Computed values

w-aluminium nitride, Hf dopant on an Al site, total spin moment of 1 μB in the 0 charge state and 2 μB in the -1 charge state | r²SCAN (remark: the spin is unsure; such energies were too low in their lab check) | vertical optical ionization energy, electron to the conduction band, initial charge state -1: 0.99 eV | vertical emission energy for radiative hole capture at charge state -1: 3.92 eV